{"compound": "NiGeSi2O7", "space_group": "P1, no. 1", "method": "r2SCAN+U", "incompressibility [GPa]": 185}
{"compound": "Ta2Mg5CaO2N6", "space_group": "Pm, no. 6", "method": "DFT (r2SCAN)", "density [g cm⁻³]": 6.24, "decomposition energy ΔEd (compound minus competing phases) [meV/atom]": 131, "cohesive energy per atom [eV per atom]": 5.44}
{"compound": "Re2W2Ca4Sr7O24(112) surface", "space_group": "I41/a, no. 88", "method": "DFT (r2SCAN)", "remark": "may be polar", "surface formation energy [J m⁻²]": 0.9}
{"compound": "MnCd3O4", "space_group": "I4/mmm, no. 139", "method": "r2SCAN+U", "average linear thermal expansion coefficient at room temperature from r2SCAN+U in the full quasi-harmonic approximation [ppm/°C]": 14.8, "fraction of the positive contribution to thermal expansion canceled by modes with negative Grüneisen parameters at room temperature (r2SCAN+U) [%]": 0.00}